First-principles data

We ran SevenNet-l3i5 (machine-learned potential) on the (11-20) surface of Rh2Co5 in R-3m (5.1 Å film) and found that its surface energy σ is 2.20 J/m^2.

When neutral vanadium on the silicon site in vanadium disilicide in I4/mmm (27-atom simulation cell) is calculated with OFR2, the density of states within about 0.4 eV of the Fermi energy is 0.479 states/eV per atom.

We ran r²SCAN+rVV10 on a Ge_Ga center (next to 12 Fe and 2 Ga) in Fe13Ga3 in Amm2 (1/6 substitution) and found that its density of states within about 0.4 eV of the Fermi energy is 0.517 states/eV per atom, its spin polarization near EF is -36.29 %, its net μ_spin per cell is 67.6 μ_B and its largest local magnetic moment (spin contribution) is 2.808 μ_B.

When MgAl2GeO6 in C2/c is calculated with MACE-MPA-0 (machine-learned potential) (remark: without LO-TO splitting), the highest phonon wavenumber at q = 0 (without LO–TO splitting) is 856 cm^-1.